First-principles data

## La4Ti3O12 (space group R-3, No. 148), (0001) surface plane, terminated by La over 3 O
r2SCAN meta-GGA results
surface energy per unit area: 0.92 J/m^2

## zincblende boron phosphide, C at the P position, in the growth that favours it most
r2SCAN with HSE06 band edges results
defect formation energy at mid-gap: 1.49 eV

## MoB3 (space group R-3m), (0001) surface, ending in half a plane of Mo over 3 B
r2SCAN meta-GGA results
mean tensile surface stress (τ11 + τ22)/2: 1.4 N/m

## Ba4HfRu3O12 (space group R-3m, No. 166), (10-11) surface plane, terminated by Hf over Ba, from the bulk band edges
HSE06 hybrid DFT results
valence band maximum below the vacuum level: 4.79 eV

## Mg2ZnN2 (space group I4/mmm, No. 139), (211) surface plane, terminated by Mg over N, from the bulk band edges
HSE06 hybrid DFT results
conduction band minimum below the vacuum level: 3.17 eV

## La2Pd3ZnSn4 (space group P-4m2, No. 115), (100) surface plane, terminated by LaPd2Sn2 over LaPdZnSn2 and, on the other side, terminated by LaPdZnSn2 over LaPd2Sn2
r2SCAN meta-GGA results
mean surface excess energy per unit area: 1.03 J/m^2
tensile surface stress averaged over both faces and all in-plane directions: 2.0 N/m

## strontium nickel niobate (Sr3NiNb2O9) (space group P-3m1, No. 164), (0001) surface plane, terminated by half a plane of Ni over SrO3
r2SCAN+U results
change in distance of the outermost Ni atoms from the slab midplane on relaxation: -0.47 Å

## CsCuBr3 (space group C2221), (011) surface, ending in half a plane of Br over CuBr
r2SCAN+rVV10 results
mean tensile surface stress (τ11 + τ22)/2: 0.1 N/m

## Cu3Zn (space group Pm-3m, No. 221), (100) surface plane, terminated by CuZn over 2 Cu and, on the other side, terminated by 2 Cu over CuZn
r2SCAN meta-GGA results
mean surface excess energy per unit area: 1.62 J/m^2
tensile surface stress averaged over both faces and all in-plane directions: 1.3 N/m

## Mn0.733Zn0.267Ni (space group Pm-3m, No. 221), random-alloy phase
r2SCAN meta-GGA results
mixing energy: 2.8 meV per atom
solid-solution interaction parameter W: 0.028 eV per shared site
net spin magnetic moment per atom: 1.79 μ_B/atom
mass density: 7.94 g/cm^3
relative volume deviation from Vegard's law: -0.4 %

## Pb5Ti5O14 (space group P1), O vacancy, site 1a at 0.8 0.89 0.59
DD-RSH-CAM results
(2+/4+) CTL above the VBM: 0.62 eV
(2+/4+) CTL below the CBM: 1.24 eV

## Mn2CoSn3 (space group Cmmm, No. 65), (110) surface plane, terminated by half a plane of MnSn over Sn
r2SCAN meta-GGA results
surface energy per unit area: 0.89 J/m^2

## Zr6ON (space group R32, No. 155), (10-11) surface plane, terminated by half a plane of Zr over Zr and O
r2SCAN meta-GGA results
WF: 3.18 eV

## chalcopyrite MgSnP2, Al at the Mg position
r2SCAN with HSE06 band edges results
(0/1+) CTL above the VBM: 2.07 eV
(0/1+) CTL below the CBM: 0.03 eV

## BaSi7P10 (space group P1), S on P's site, site 1a at 0.54 0.17 0.91, in the growth that favours it most
r2SCAN with HSE06 band edges results
defect formation energy at mid-gap: 0.12 eV

## Sr0.5Ba0.5NbO3 (space group Pm-3m, No. 221), random-alloy phase
r2SCAN meta-GGA results
volume: 13.5 Å³ per atom

## ordered TiSe0.5S1.5 (space group R-3m, No. 166)
r2SCAN+rVV10 results
monolayer strain on release from the crystal: 0.0 %
bulk layer spacing d: 6.05 Å
minimum interlayer atom–atom distance: 3.66 Å

## In2TeSe4 (space group I4/m, No. 87), Se self-interstitial
r2SCAN+rVV10 with HSE06 band edges results
ZPL position for electron capture by a center of charge +1: 1.47 eV
lattice relaxation energy for electron capture by the +1 charge state: 0.39 eV
emission maximum assuming radiative electron capture by a center of charge +1: 1.08 eV
emission FWHM at 300 K for electron capture in charge state +1: 0.34 eV

## BiZn2VO6 (space group P-1, No. 2), (010) surface plane, terminated by ZnO over O
r2SCAN meta-GGA results
surface energy per unit area: 0.61 J/m^2

## Cd0.875Sn0.125S (space group P6_3mc, No. 186), random-alloy phase
r2SCAN+rVV10 results
remark: The cell didn't keep the structure that is given, since its atoms moved up to 1.8 Å from their sites, so its values are those of a distorted form
mean Cd–S bond distance in the given structure: 2.54 Å
mean Sn–S bond distance in the given structure: 2.78 Å

## CaNb2O4 (space group Pbcm, No. 57), (110) surface plane, terminated by 2 Nb over 4 O and Ca, from the bulk band edges
r2SCAN meta-GGA results
valence band maximum below the vacuum level: 3.67 eV

## Ge3SeS2 (space group P2_1/m, No. 11), As at the Ge position, site 2e at 0.34 0.25 0.83, in the growth that favours it most
r2SCAN+rVV10 with HSE06 band edges results
remark: further charges may be stable
defect formation energy at mid-gap: 0.91 eV

## CaSnF6 (space group Fm-3m, No. 225), F vacancy, in the growth that favours it most
r2SCAN with HSE06 band edges results
defect formation energy at mid-gap: 0.80 eV

## Bi3GaS6 (space group Cmc2_1, No. 36), S-on-Bi antisite, site 8b at 0.19 0.4 0.07, in the growth that favours it most
r2SCAN+rVV10 with HSE06 band edges results
remark: further charges may be stable
defect formation energy ΔHD,q (q = +1, EF = EV): 0.07 eV
defect formation energy ΔHD,q (q = 0, EF = EV): 1.00 eV
defect formation energy ΔHD,q (q = -1, EF = EV): 1.91 eV

## rutile germanium oxide, As at the Ge position
HSE06 hybrid DFT results
remark: shallow levels aren't counted
most positive stable charge state: 1 e
minimum stable charge: -1 e

## 4H-zinc(II) sulfide, (10-10) surface plane, terminated by half a plane of Zn2S2 over ZnS
r2SCAN meta-GGA results
surface energy per unit area: 0.68 J/m^2

## α-LiAlSi2O6, interstitial H, in the growth that favours it most
r2SCAN with HSE06 band edges results
defect formation energy at mid-gap: 1.63 eV

## Bi0.733Sb1.267Te3 (space group R-3m), random alloy
r2SCAN+rVV10 results
average bismuth–tellurium nearest-neighbour (NN) separation: 3.15 Å
average antimony–tellurium nearest-neighbour (NN) separation: 3.09 Å

## CaTi2O5 (space group Pbam), Li on Ca's site
HSE06 hybrid DFT results
remark: further charges may be stable
(1−/3+) CTL above the VBM: 1.05 eV
(1−/3+) CTL below the CBM: 3.24 eV

## TaMo2O6 (space group P4_2nm, No. 102)
r2SCAN+U results
total magnetic moment per atom: 0.00 μ_B/atom

## SiGe, Li migration by the interstitial mechanism, ordered zinc-blende, charge +1
CCSD(T) embedded in RPA+ results
remark: The region's orbitals weren't clearly set apart from the rest in both structures, so the two regions may not be alike; The program warned of embedding_orbital_count_uncertain
migration energy Em for 3D transport: 0.59 eV

## ZrMnP (space group Pnma, No. 62), (100) surface plane, terminated by Zr over Mn
r2SCAN meta-GGA results
surface energy per unit area: 2.31 J/m^2